Simulation summary

The (V_Hf + V_O) complex in polar orthorhombic hafnium oxide (Pca2_1) (charge -1, spin 1/2, on the O site with 3 Hf at a mean 2.10 Å, about C1 symmetry, nucleus: O with 3 Hf at 2.06 to 2.21 Å and 1 O at 2.22 Å, 2.22 Å from the atom with the most spin) was studied in r2SCAN on HSE06 geometries (remark: this charge is never the stable one; the electron may be partly the host's own; in a test radical the isotropic part was over 25% off the all-electron value), where its isotropic hyperfine interaction with the oxygen-17 nucleus equals -65.1 MHz and its A_dip(¹⁷O) (A∥ = A_iso + 2A_dip) equals -47.6 MHz.
Within PBEsol on HSE06 geometries, the C_O defect in alpha-quartz silica (P3_221) (charge -1, spin 1/2, about C1 symmetry, nucleus: O with 2 Si at 1.59 to 1.64 Å, 2.81 Å from the atom with the most spin) is found to have an isotropic hyperfine interaction with the oxygen-17 nucleus of -6.20 MHz, an A_dip(¹⁷O) (A∥ = A_iso + 2A_dip) of -1.32 MHz, an oxygen-17 quadrupole coupling constant (QCC) of -4.94 MHz and a N↑ − N↓ in the atom's Voronoi cell of 0.008 electrons.